With DFT-r2SCAN, we obtain for KIn₂GaI₄ (No. 10) a Debye temperature from elastic constants of 117.8 K. Calculations on KInCl₃ (No. 146) with DFT-HSE06 yield a volume per atom of 32.7 Å³/atom.